Calculated properties

[DFT (r2SCAN)] KLiHgS2 in I-4m2: field gradient Vzz (Hg) = 2.76 ×10²¹ V/m², field gradient's asymmetry (Hg) = 0.00, quadrupole coupling size (Hg) = 25.8 MHz, highest NQR line (Hg) = 12.9 MHz
[DFT (r2SCAN)] IrIn2 in Fddd: field gradient Vzz (Ir) = -21.3 ×10²¹ V/m², field gradient's asymmetry (Ir) = 0.44, quadrupole coupling size (Ir) = 420 MHz, highest NQR line (Ir) = 217 MHz
[DFT (r2SCAN)] Sc5Ir4Si10 in P4/mbm: field gradient Vzz (Ir) = -9.60 ×10²¹ V/m², field gradient's asymmetry (Ir) = 0.28, quadrupole coupling size (Ir) = 189 MHz, highest NQR line (Ir) = 96.0 MHz
[DFT (r2SCAN)] BaYAuSi3 in Fmmm: field gradient Vzz (Au) = 29.7 ×10²¹ V/m², field gradient's asymmetry (Au) = 0.52, quadrupole coupling size (Au) = 393 MHz, highest NQR line (Au) = 205 MHz
[r²SCAN+rVV10] Cs3HgCd2Br9 in P-3m1: field gradient Vzz (Hg) = -0.36 ×10²¹ V/m², field gradient's asymmetry (Hg) = 0.00, quadrupole coupling size (Hg) = 3.35 MHz, highest NQR line (Hg) = 1.67 MHz
[DFT (r2SCAN)] YMgSn in P-62m: field gradient Vzz (Y) = 2.19 ×10²¹ V/m², field gradient's asymmetry (Y) = 0.40, field gradient Vzz (Mg) = -0.40 ×10²¹ V/m², field gradient's asymmetry (Mg) = 0.94, quadrupole coupling size (Mg) = 1.94 MHz, highest NQR line (Mg) = 0.518 MHz
[DFT (r2SCAN)] TaAgAu in P4/nmm: field gradient Vzz (Au) = -8.72 ×10²¹ V/m², field gradient's asymmetry (Au) = 0.00, quadrupole coupling size (Au) = 115 MHz, highest NQR line (Au) = 57.7 MHz
[DFT (r2SCAN)] Y6CoPt2 in P21/c: field gradient Vzz (Pt) = -19.5 ×10²¹ V/m², field gradient's asymmetry (Pt) = 0.84
[DFT (r2SCAN)] CoNi5Pt2 in I4/mmm: field gradient Vzz (Pt) = 7.32 ×10²¹ V/m², field gradient's asymmetry (Pt) = 0.00
[r²SCAN+rVV10] HgInGaSe4 in I-4: field gradient Vzz (Hg) = 4.60 ×10²¹ V/m², field gradient's asymmetry (Hg) = 0.00, quadrupole coupling size (Hg) = 43.1 MHz, highest NQR line (Hg) = 21.5 MHz
[DFT (r2SCAN)] La2Au3Zn6 in P-62m: field gradient Vzz (Au) = 29.3 ×10²¹ V/m², field gradient's asymmetry (Au) = 0.11
[DFT (r2SCAN)] Rb2K2Au2O in Immm: field gradient Vzz (Au) = -2.40 ×10²¹ V/m², field gradient's asymmetry (Au) = 0.60, quadrupole coupling size (Au) = 31.8 MHz, highest NQR line (Au) = 16.8 MHz